Relaxed structures from a DFT study of an O vacancy near the interface of amorphous La2O3 on amorphous SiO2

They can include metastable forms and reference structures, such as a clean host or a free molecule. Learned potentials proposed many of the starting structures, and made any amorphous part.

A periodic cell (La36O123Si35, charge +2), relaxed in HSE06:
194
Lattice="11 0 0 0 11 0 0 0 26.0342" pbc="T T T"
La 4.678 10.46 0.002
O 4.378 5.971 0.123
O 5.754 8.213 0.131
Si 1.172 3.967 0.169
O 0.776 8.177 0.312
La 1.143 0.813 0.421
O 7.224 0.06 0.708
La 8.618 3.007 0.793
O 9.826 0.387 0.873
O 2.616 3.756 0.941
La 9.987 6.563 0.92
O 2.802 10.386 1.032
O 0.01 3.26 1.06
La 2.437 6.877 1.257
O 5.535 3.32 1.88
O 8.692 5.002 2.259
La 7.051 8.929 2.28
O 5.189 10.344 2.328
O 0.573 5.978 2.549
O 9.41 8.339 2.748
O 1.116 0.844 2.797
O 8.579 2.13 2.828
La 6.28 1.329 3.198
La 3.295 3.439 3.299
O 2.599 7.941 3.284
La 9.977 10.956 3.294
La 2.919 10.419 3.376
La 6.789 5.186 3.639
La 10.429 3.842 3.687
O 6.187 7.511 3.789
O 3.967 1.499 3.993
La 0.245 7.484 4.246
O 7.685 10.48 4.21
O 4.407 5.075 4.621
O 1.534 3.421 4.787
O 0.549 9.857 4.85
O 10.205 1.731 5
O 6.703 2.777 5.055
La 4.044 7.478 5.102
O 10.481 5.453 5.399
O 7.37 5.771 5.704
La 1.213 1.305 5.813
O 3.377 9.812 5.846
La 7.502 8.486 5.876
O 1.9 7.196 6.106
La 8.26 1.406 6.159
La 5.526 4.112 6.606
La 1.605 4.935 6.693
O 5.475 8.074 6.972
La 1.375 9.262 7.075
O 7.452 10.473 7.347
La 8.97 5.604 7.434
O 9.159 8.024 7.366
O 10.761 0.108 7.579
O 8.79 3.124 7.606
O 1.582 2.647 7.665
La 4.928 10.276 7.733
O 3.678 4.928 7.983
O 5.333 2.128 8.089
O 6.642 5.065 8.421
O 0.157 5.23 8.478
O 2.792 10.15 8.593
La 9.24 10.019 8.873
La 5.046 6.691 9.146
La 10.685 2.841 9.15
La 3.32 2.675 9.261
La 7.222 2.973 9.393
O 5.192 9.081 9.794
O 9.033 1.302 9.942
O 8.901 4.356 10.357
O 1.392 3.618 10.583
La 1.105 6.049 10.55
O 0.492 8.428 10.559
La 2.821 9.755 10.845
O 2.712 1.087 10.89
O 3.274 6.871 10.869
O 6.247 6.599 11.204
O 8.612 9.775 11.254
O 4.323 3.662 11.363
O 6.624 2.206 11.601
La 6.485 8.878 11.733
La 8.717 1.149 12.177
La 8.164 5.329 12.204
Si 5.471 3.046 12.351
O 4.829 10.424 12.445
La 2.117 2.553 12.498
O 10.681 6.223 12.632
La 10.346 8.757 12.574
La 4.376 6.005 12.753
O 0.147 1.481 13.046
O 1.602 9.662 13.044
O 6.056 4.347 13.104
O 1.957 5.027 13.12
O 4.631 2.01 13.329
O 8.863 3.307 13.298
O 8.248 7.677 13.374
Si 4.748 0.406 13.7
Si 0.607 5.582 13.822
O 5.745 7.654 13.861
O 9.588 10.699 13.915
Si 10.682 0.765 14.442
O 3.337 0.189 14.47
Si 2.09 10.143 14.496
O 6.087 0.263 14.624
Si 7.177 7.736 14.609
O 10.781 4.467 14.667
Si 9.5 3.444 14.764
O 0.998 6.798 14.866
O 0.896 10.998 15.22
O 10.02 1.998 15.313
O 2.585 8.83 15.319
O 3.552 6.276 15.403
O 7.325 9.11 15.469
O 7.492 6.524 15.643
O 8.341 4.058 15.739
Si 2.272 7.307 15.717
Si 6.697 10.513 15.938
O 5.687 4.746 16.188
Si 7.287 5.111 16.382
Si 4.259 5.364 16.612
O 7.822 0.43 16.659
O 3.154 4.233 16.979
O 5.48 10.299 16.978
O 2.09 7.276 17.323
O 0.938 2.871 17.764
O 4.471 6.377 17.856
Si 8.257 1.173 18.023
O 7.615 5.179 17.98
O 9.861 1.339 18.174
O 7.552 2.62 18.184
Si 2.349 3.525 18.196
Si 3.322 7.404 18.387
O 3.871 8.897 18.468
Si 5.121 9.896 18.492
O 3.326 2.373 18.749
Si 10.727 2.556 18.801
Si 8.125 3.954 18.911
O 9.742 3.838 18.963
O 6.417 9.171 19.182
O 4.707 0.21 19.341
O 7.762 0.367 19.317
O 1.901 4.589 19.34
O 2.852 6.951 19.84
Si 3.666 1.297 19.895
Si 7.482 10.002 20.078
O 0.329 2.199 20.274
O 2.339 0.533 20.42
O 7.583 4.058 20.438
O 8.905 9.304 20.407
Si 2.416 5.558 20.514
O 4.296 2.157 21.13
O 3.688 4.805 21.148
Si 1.013 1.055 21.198
O 0.207 8.29 21.235
Si 10.142 9.483 21.45
O 6.681 10.368 21.434
O 10.921 10.886 21.355
O 1.355 5.977 21.675
Si 4.288 3.554 21.935
Si 7.349 3.861 22.011
Si 1.215 7.507 22.224
O 2.734 8.127 22.233
O 5.775 3.94 22.382
O 1.54 1.636 22.631
O 7.847 2.415 22.589
O 8.056 5.046 22.85
O 9.488 9.384 22.921
Si 6.149 10.161 22.902
O 4.604 9.729 23.126
O 3.442 3.385 23.326
Si 3.732 8.388 23.445
O 7.014 9.022 23.641
O 6.236 0.56 23.72
O 0.717 7.722 23.748
O 4.749 7.203 23.829
Si 2.367 2.263 23.874
Si 7.378 1.709 23.973
Si 8.553 8.73 24.023
O 8.769 7.158 24.242
Si 8.113 5.667 24.332
O 8.65 0.952 24.668
O 0.778 10.301 24.73
O 1.262 3.012 24.833
O 2.894 8.669 24.827
O 3.244 1.393 24.922
Si 1.19 8.8 24.915
O 6.614 5.846 24.989
O 6.801 2.739 25.053
Si 5.399 6.901 25.309
O 8.996 4.902 25.401
O 8.828 9.367 25.492
La 4.775 3.684 25.806
O 0.957 5.509 25.906
Si 8.626 10.922 25.961

A periodic cell (La36O123Si35, charge +1, net moment 1 μB), relaxed in HSE06:
194
Lattice="11 0 0 0 11 0 0 0 26.0342" pbc="T T T"
La 4.663 10.534 0.049
O 4.365 5.938 0.123
Si 1.181 3.995 0.18
O 5.751 8.185 0.173
O 0.751 8.195 0.293
La 1.199 0.83 0.456
O 7.282 0.019 0.761
La 8.645 3.035 0.789
O 9.873 0.409 0.862
La 10.008 6.586 0.917
O 2.6 3.76 0.977
O 0.01 3.295 1.066
O 2.768 10.287 1.06
La 2.464 6.948 1.234
O 5.635 3.588 2.031
O 8.728 5.021 2.265
La 7.03 8.907 2.266
O 5.192 10.284 2.397
O 0.585 6.018 2.538
O 1.134 0.873 2.839
O 8.583 2.142 2.818
O 9.425 8.379 2.773
La 6.237 1.348 3.088
La 3.319 3.434 3.321
O 2.601 7.953 3.299
La 9.963 10.954 3.282
La 2.945 10.434 3.389
La 6.805 5.149 3.61
La 10.447 3.851 3.673
O 6.194 7.506 3.813
O 3.997 1.504 4.06
La 0.259 7.503 4.243
O 7.694 10.522 4.228
O 4.333 5.096 4.714
O 1.53 3.427 4.777
O 0.544 9.876 4.868
O 10.19 1.739 5.003
O 6.689 2.868 4.99
La 4.055 7.487 5.091
O 10.493 5.46 5.395
O 7.362 5.785 5.743
La 1.209 1.299 5.774
La 7.505 8.493 5.851
O 3.375 9.831 5.871
La 8.186 1.436 6.055
O 1.907 7.204 6.115
La 5.547 4.157 6.596
La 1.64 4.94 6.666
O 5.484 8.089 6.98
La 1.382 9.264 7.086
O 7.447 10.506 7.327
La 8.985 5.616 7.407
O 9.167 8.045 7.352
O 10.812 0.115 7.625
O 1.615 2.645 7.64
O 8.78 3.121 7.58
La 4.933 10.282 7.72
O 3.681 4.933 8.03
O 5.35 2.139 8.07
O 6.656 5.081 8.452
O 0.182 5.222 8.462
O 2.817 10.1 8.617
La 9.224 10.054 8.832
La 10.702 2.822 9.088
La 5.065 6.702 9.142
La 3.341 2.69 9.234
La 7.238 2.973 9.365
O 5.229 9.087 9.807
O 9.052 1.31 9.934
O 8.923 4.345 10.36
La 1.123 6.03 10.527
O 1.395 3.599 10.564
O 0.53 8.396 10.581
La 2.847 9.737 10.849
O 2.744 1.078 10.879
O 3.295 6.873 10.879
O 6.264 6.604 11.215
O 8.635 9.78 11.245
O 4.332 3.662 11.366
O 6.636 2.201 11.589
La 6.508 8.883 11.73
La 8.741 1.16 12.156
La 8.181 5.324 12.183
Si 5.486 3.041 12.342
La 2.133 2.542 12.466
O 4.844 10.414 12.46
O 10.69 6.213 12.623
La 10.364 8.754 12.557
La 4.396 6 12.742
O 0.159 1.488 13.05
O 1.608 9.674 13.048
O 6.075 4.339 13.099
O 1.964 5.014 13.122
O 4.649 2.007 13.326
O 8.867 3.308 13.303
O 8.265 7.682 13.382
Si 4.758 0.406 13.704
Si 0.614 5.576 13.813
O 5.757 7.652 13.868
O 9.597 10.705 13.912
Si 10.688 0.77 14.441
O 3.346 0.194 14.477
Si 2.095 10.153 14.499
O 6.09 0.267 14.638
Si 7.189 7.736 14.61
O 10.78 4.477 14.674
Si 9.505 3.448 14.767
O 1.006 6.799 14.854
O 0.902 0.007 15.226
O 10.028 2.003 15.316
O 2.586 8.837 15.323
O 3.558 6.282 15.398
O 7.329 9.109 15.479
O 8.346 4.056 15.749
O 7.504 6.527 15.651
Si 2.275 7.31 15.71
Si 6.7 10.511 15.945
O 5.689 4.751 16.179
Si 7.29 5.113 16.381
Si 4.263 5.372 16.607
O 7.823 0.429 16.668
O 3.16 4.242 16.98
O 5.484 10.302 16.989
O 2.094 7.274 17.318
O 0.935 2.891 17.746
O 4.479 6.386 17.848
Si 8.253 1.176 18.03
O 7.599 5.181 17.984
O 9.857 1.35 18.166
O 7.543 2.623 18.189
Si 2.346 3.536 18.194
Si 3.324 7.405 18.382
O 3.866 8.901 18.464
Si 5.115 9.902 18.501
O 3.314 2.376 18.744
Si 10.722 2.574 18.78
O 9.736 3.855 18.934
Si 8.118 3.959 18.913
O 6.407 9.181 19.2
O 4.69 0.216 19.345
O 7.761 0.373 19.325
O 1.899 4.599 19.337
O 2.86 6.951 19.835
Si 3.652 1.306 19.9
Si 7.478 10.01 20.094
O 0.32 2.223 20.251
O 2.321 0.549 20.421
O 7.599 4.055 20.445
O 8.901 9.305 20.399
Si 2.41 5.566 20.518
O 4.287 2.167 21.126
Si 0.991 1.082 21.189
O 3.674 4.807 21.158
O 0.224 8.324 21.22
O 10.895 10.915 21.331
Si 10.14 9.499 21.443
O 6.689 10.377 21.453
O 1.339 5.999 21.663
Si 4.281 3.557 21.949
Si 7.351 3.86 22.021
Si 1.218 7.531 22.221
O 2.748 8.119 22.237
O 5.775 3.941 22.364
O 1.491 1.691 22.61
O 7.849 2.415 22.599
O 8.056 5.046 22.852
O 9.482 9.407 22.909
Si 6.145 10.179 22.924
O 4.603 9.733 23.116
O 3.438 3.377 23.33
Si 3.738 8.393 23.462
O 6.219 0.588 23.726
O 0.697 7.76 23.731
O 7.021 9.059 23.674
Si 2.337 2.274 23.866
O 4.756 7.215 23.854
Si 7.381 1.715 23.99
Si 8.564 8.745 24.024
O 8.78 7.17 24.2
Si 8.12 5.684 24.332
O 8.641 0.934 24.675
O 0.774 10.336 24.732
O 1.261 3.043 24.84
O 2.871 8.671 24.819
O 3.177 1.341 24.87
Si 1.176 8.832 24.907
O 6.638 5.869 24.998
O 6.835 2.763 25.066
Si 5.394 6.878 25.338
O 9.024 4.93 25.392
O 8.873 9.362 25.493
La 4.772 3.566 25.932
O 0.98 5.537 25.908
Si 8.664 10.915 25.977

A periodic cell (La36O123Si35), relaxed in HSE06:
194
Lattice="11 0 0 0 11 0 0 0 26.0342" pbc="T T T"
La 4.62 10.588 0.104
Si 1.123 4.04 0.202
O 4.416 5.955 0.197
O 5.793 8.214 0.169
O 0.742 8.189 0.3
La 1.218 0.861 0.497
O 7.299 0.081 0.812
O 9.91 0.345 0.893
La 8.465 3.114 0.871
La 9.98 6.61 0.915
O 2.541 3.969 1.032
O 10.97 3.299 1.074
O 2.721 10.226 1.075
La 2.438 6.874 1.24
O 6.051 3.584 1.861
O 8.745 5.047 2.306
La 7.032 8.919 2.253
O 5.191 10.255 2.441
O 0.552 6.022 2.529
O 9.422 8.381 2.799
O 1.164 0.938 2.904
O 8.641 2.11 2.887
La 6.203 1.358 3.076
La 3.31 3.311 3.309
O 2.586 7.925 3.3
La 9.966 10.96 3.293
La 2.972 10.437 3.376
La 10.463 3.819 3.634
La 6.8 5.171 3.607
O 6.195 7.535 3.825
La 0.251 7.495 4.235
O 7.704 10.51 4.226
O 3.953 1.471 4.292
O 1.547 3.432 4.744
O 4.367 5.079 4.651
O 0.552 9.874 4.882
O 6.681 2.939 4.954
O 10.228 1.731 5.054
La 4.045 7.475 5.067
O 10.503 5.443 5.402
La 1.287 1.286 5.714
O 7.375 5.834 5.752
La 7.504 8.483 5.822
O 3.377 9.786 5.879
La 8.172 1.454 5.97
O 1.906 7.19 6.119
La 5.527 4.158 6.569
La 1.63 4.931 6.635
O 5.485 8.076 6.983
La 1.373 9.254 7.078
O 9.183 8.049 7.338
O 7.442 10.529 7.298
La 8.994 5.615 7.381
O 1.645 2.631 7.61
O 8.778 3.107 7.563
O 10.843 0.106 7.689
La 4.928 10.272 7.68
O 3.675 4.934 8.021
O 5.345 2.15 8.057
O 6.647 5.072 8.44
O 0.186 5.194 8.451
O 2.827 10.086 8.612
La 9.207 10.06 8.796
La 10.713 2.763 9.014
La 5.067 6.696 9.111
La 3.347 2.686 9.209
La 7.243 2.968 9.334
O 5.232 9.082 9.807
O 9.055 1.309 9.928
O 8.91 4.344 10.358
O 1.381 3.567 10.542
La 1.115 5.998 10.499
O 0.537 8.363 10.582
La 2.861 9.72 10.827
O 2.761 1.061 10.868
O 3.293 6.852 10.864
O 6.261 6.596 11.208
O 8.636 9.774 11.237
O 4.326 3.656 11.363
O 6.633 2.194 11.573
La 6.51 8.875 11.713
La 8.745 1.158 12.134
La 8.178 5.313 12.165
Si 5.485 3.032 12.33
La 2.13 2.525 12.436
La 10.365 8.742 12.533
O 4.849 10.399 12.465
O 10.688 6.199 12.616
La 4.396 5.989 12.714
O 0.156 1.481 13.045
O 1.605 9.671 13.036
O 6.072 4.327 13.092
O 1.962 4.995 13.117
O 4.65 1.996 13.317
O 8.862 3.299 13.303
O 8.268 7.678 13.382
Si 4.755 0.398 13.701
Si 0.613 5.564 13.803
O 5.756 7.641 13.864
O 9.59 10.699 13.905
Si 10.681 0.762 14.433
O 3.341 0.189 14.471
Si 2.089 10.148 14.486
O 6.077 0.264 14.65
Si 7.188 7.73 14.603
O 10.776 4.473 14.674
Si 9.503 3.441 14.762
O 1.01 6.786 14.848
O 0.895 10.996 15.219
O 10.028 1.997 15.314
O 2.584 8.831 15.31
O 3.559 6.276 15.395
O 7.323 9.103 15.478
O 8.346 4.051 15.749
O 7.503 6.526 15.653
Si 2.277 7.304 15.7
Si 6.697 10.505 15.947
O 5.69 4.747 16.183
Si 7.292 5.11 16.38
Si 4.266 5.373 16.605
O 7.825 0.427 16.66
O 3.163 4.246 16.991
O 5.492 10.297 17.004
O 2.096 7.277 17.309
O 0.944 2.885 17.744
O 4.482 6.394 17.843
Si 8.255 1.174 18.023
O 7.598 5.178 17.984
O 9.859 1.348 18.161
O 7.547 2.62 18.186
Si 2.346 3.542 18.203
Si 3.322 7.407 18.379
O 3.864 8.903 18.47
Si 5.114 9.904 18.516
O 3.316 2.387 18.76
Si 10.724 2.574 18.773
O 9.742 3.858 18.91
Si 8.124 3.956 18.913
O 6.401 9.182 19.223
O 4.679 0.22 19.349
O 7.76 0.367 19.312
O 1.882 4.607 19.338
O 2.854 6.949 19.828
Si 3.652 1.316 19.918
Si 7.476 10.02 20.109
O 0.312 2.232 20.247
O 2.316 0.568 20.441
O 7.626 4.046 20.449
O 8.901 9.319 20.418
Si 2.394 5.573 20.524
O 4.295 2.173 21.137
Si 0.983 1.105 21.205
O 3.65 4.803 21.161
O 0.227 8.348 21.228
O 10.889 10.937 21.344
Si 10.14 9.517 21.465
O 6.689 10.413 21.457
O 1.32 6.016 21.66
Si 4.283 3.569 21.959
Si 7.36 3.859 22.028
Si 1.216 7.548 22.235
O 2.753 8.109 22.241
O 5.78 3.973 22.331
O 1.471 1.738 22.616
O 7.833 2.403 22.601
O 8.078 5.041 22.854
O 9.486 9.43 22.93
Si 6.15 10.155 22.926
O 4.606 9.722 23.088
O 3.447 3.383 23.338
Si 3.732 8.399 23.478
O 7.024 8.991 23.607
O 0.694 7.792 23.736
O 6.257 0.539 23.759
Si 2.336 2.291 23.881
O 4.723 7.211 23.894
Si 7.379 1.71 24.007
Si 8.56 8.741 24.028
O 8.82 7.171 24.205
Si 8.127 5.692 24.334
O 8.653 0.979 24.721
O 3.168 1.325 24.849
O 2.859 8.707 24.816
O 0.76 10.36 24.761
O 1.293 3.062 24.883
Si 1.171 8.858 24.933
O 6.776 2.763 25.035
O 6.649 5.911 24.968
O 8.997 4.923 25.409
Si 5.407 6.893 25.367
O 8.808 9.386 25.494
O 0.872 5.562 25.865
La 4.741 3.519 25.993
Si 8.672 10.942 26.01

A periodic cell (La36O124Si35), relaxed in r2SCAN:
195
Lattice="11 0 0 0 11 0 0 0 26.0342" pbc="T T T"
O 5.67 8.117 0.042
Si 1.227 3.937 0.182
La 1.107 0.835 0.423
O 0.949 8.14 0.371
O 7.173 0.129 0.607
O 9.774 0.435 0.85
La 8.541 3.084 0.795
La 10.156 6.566 0.912
O 0.008 3.276 1.031
O 2.652 3.637 0.962
O 2.786 10.452 1.037
La 2.683 6.688 1.416
O 6.039 3.303 1.596
La 7.101 8.877 2.128
O 8.699 5.081 2.216
O 5.186 10.249 2.241
O 0.657 5.894 2.623
O 9.459 8.393 2.663
O 1.082 0.84 2.788
O 8.616 2.175 2.869
O 4.293 5.629 2.898
La 6.27 1.303 2.997
O 2.558 8.079 3.32
La 9.961 10.95 3.317
La 6.714 5.162 3.425
La 2.894 10.484 3.369
La 3.211 3.575 3.451
O 4.046 1.528 3.733
La 10.389 3.841 3.712
O 6.327 7.576 3.726
O 7.633 10.509 4.089
La 0.249 7.559 4.252
O 6.502 2.978 4.793
O 1.393 3.386 4.817
La 4.061 7.169 4.854
O 0.446 9.842 4.885
O 10.088 1.669 5.09
O 10.36 5.496 5.454
O 3.733 4.928 5.554
O 7.098 5.756 5.7
La 7.395 8.585 5.726
La 1.15 1.236 5.974
La 8.059 1.544 5.977
O 1.876 7.261 6.04
O 2.925 10.636 6.362
La 5.567 4.111 6.599
O 5.297 8.372 6.594
La 1.534 5.001 6.693
O 7.352 10.635 7.174
La 1.383 9.159 7.304
La 8.84 5.702 7.396
O 9.002 8.08 7.377
O 8.519 3.196 7.555
O 1.483 2.75 7.753
La 4.904 10.394 7.765
O 10.86 10.985 7.818
O 5.218 2.132 8.102
O 6.365 5.143 8.516
O 10.97 5.292 8.521
O 3.043 5.306 8.793
O 3.17 9.076 8.785
La 9.006 10.056 8.826
La 10.541 2.934 9.159
La 4.899 6.936 9.189
La 3.234 2.869 9.289
La 7.062 3.003 9.435
O 5.926 9.115 9.605
O 8.886 1.342 9.925
O 8.777 4.336 10.353
La 1.318 6.032 10.388
O 0.594 8.433 10.618
O 1.242 3.608 10.665
O 2.673 1.083 10.759
La 2.689 9.657 10.966
O 3.412 7.226 11.169
O 6.25 6.604 11.297
O 8.704 9.791 11.299
O 4.313 3.648 11.459
O 6.594 2.143 11.672
La 6.543 8.889 11.751
La 8.718 1.112 12.172
La 8.175 5.334 12.213
Si 5.47 3.018 12.43
O 4.762 10.402 12.417
La 2.105 2.511 12.481
O 10.715 6.181 12.629
La 10.374 8.7 12.596
La 4.429 6.033 12.842
O 0.171 1.391 13.072
O 6.103 4.297 13.184
O 2.023 4.978 13.158
O 1.584 9.622 13.166
O 8.921 3.281 13.287
O 4.62 1.97 13.399
O 8.269 7.684 13.396
Si 4.746 0.352 13.698
Si 0.651 5.547 13.799
O 5.763 7.684 13.99
O 9.587 10.647 13.998
O 3.379 0.125 14.548
Si 10.69 0.715 14.485
O 6.136 0.159 14.554
Si 2.1 10.12 14.6
O 10.834 4.436 14.681
Si 7.227 7.736 14.651
Si 9.55 3.419 14.754
O 1.03 6.767 14.87
O 0.915 -0.001 15.31
O 10.055 1.98 15.335
O 3.586 6.267 15.432
O 2.586 8.812 15.439
O 7.579 6.496 15.642
O 7.429 9.081 15.554
O 8.379 4.014 15.737
Si 2.282 7.267 15.752
Si 6.748 10.49 15.909
O 5.733 4.733 16.183
Si 7.34 5.086 16.363
O 7.842 0.472 16.595
Si 4.31 5.353 16.622
O 5.52 10.296 16.95
O 3.206 4.223 16.996
O 2.112 7.192 17.366
O 0.987 2.86 17.751
O 4.535 6.362 17.871
Si 8.292 1.177 17.972
O 7.667 5.181 17.96
O 9.898 1.329 18.136
O 7.585 2.62 18.166
Si 2.385 3.528 18.209
Si 3.366 7.373 18.397
O 3.894 8.881 18.436
Si 5.152 9.877 18.459
O 3.364 2.381 18.776
Si 10.767 2.537 18.776
O 9.787 3.824 18.944
Si 8.169 3.955 18.889
O 7.796 0.336 19.241
O 6.441 9.145 19.16
O 4.744 0.195 19.306
O 1.911 4.599 19.34
Si 3.715 1.276 19.895
O 2.928 6.934 19.864
Si 7.518 9.99 20.038
O 0.363 2.163 20.247
O 2.385 0.506 20.403
O 7.608 4.09 20.397
O 8.933 9.283 20.371
Si 2.463 5.542 20.528
O 4.376 2.108 21.13
O 3.738 4.749 21.105
Si 1.051 1.02 21.179
O 0.149 8.208 21.278
O 10.976 10.831 21.307
O 6.744 10.404 21.388
Si 10.144 9.459 21.451
O 1.421 5.961 21.704
Si 4.347 3.518 21.925
Si 7.407 3.864 21.975
O 2.685 8.212 22.165
Si 1.217 7.49 22.26
O 5.831 3.934 22.353
O 7.926 2.398 22.471
O 1.557 1.617 22.605
O 8.14 5.036 22.801
Si 6.149 10.244 22.844
O 9.463 9.456 22.909
O 4.592 9.822 22.956
O 3.473 3.354 23.29
Si 3.75 8.475 23.326
O 6.215 0.663 23.619
O 4.811 7.299 23.608
O 6.988 9.131 23.653
O 0.767 7.684 23.797
Si 7.431 1.737 23.878
Si 2.392 2.241 23.858
Si 8.529 8.781 24.011
O 8.751 7.205 24.125
Si 8.148 5.695 24.28
O 8.662 0.91 24.563
O 2.97 8.746 24.74
O 1.299 3.006 24.81
O 6.619 5.851 24.85
O 0.766 10.252 24.754
O 3.267 1.342 24.87
O 6.9 2.834 24.898
Si 1.269 8.773 24.969
Si 5.356 6.867 25.106
O 9.046 4.977 25.366
O 8.804 9.376 25.5
La 4.821 3.643 25.777
O 4.257 5.883 25.75
O 1.083 5.487 25.923
Si 8.605 10.96 25.915
La 4.641 10.417 25.998
